Computed values

Task: estimate the r2SCAN+rVV10 result for ScCsS2 [P6_3/mmc].
Answer: formation energy -2.01 eV/atom

Q: What does r2SCAN+rVV10 give for CuScSe2 [P3m1]?
A: The net magnetic moment is 0.00 μB/atom.